Calculated properties

surface reaction cyclo[CCH2CH2CHCHCHCH2CH](ads) → cyclo[CCCH2CH2CHCHCHCH2](ads) + H(ads) on IrAl(110) with mixed Al/Ir termination | RPBE//rev-vdW-DF2 (remark: not checked against measurements) | reaction energy (each species adsorbed separately) -0.62 eV
dried amorphous SiO2, with strained, exposed Si and 1.4 free OH per nm², C atom (in C3H5O2; bonded to 3 H and C) of reacted EtCOOH (split into C3H5O2 (on Si) and H (on O)), coverage 0.69 per nm² | r²SCAN on r²SCAN+rVV10 geometries (remark: one small patch, and a learned potential made the glass; the surface is metastable, as it has a lower form; other products may be lower) | Bader charge of C (ground state) -0.04 e | Bader charge of C (with the core hole, counting its charge) -1.10 e | adsorbate's gain of Bader electrons with the core hole (which overstates the charge transfer) 0.05